{"compound": "NbNiRu", "space_group": "Amm2", "method": "r²SCAN", "net magnetic moment μ [μB per atom]": 0.05}
{"compound": "IrMgO6Y2", "space_group": "P2_1/c", "method": "r²SCAN", "net magnetic moment μ [μB per atom]": 0.00}
{"compound": "InY2Zr", "space_group": "P4/mmm", "method": "r²SCAN", "net magnetic moment μ [μB per atom]": 0.00}
{"compound": "C28H28CoN2O12", "space_group": "P-1", "method": "r²SCAN+rVV10", "net magnetic moment μ [μB per atom]": 0.04}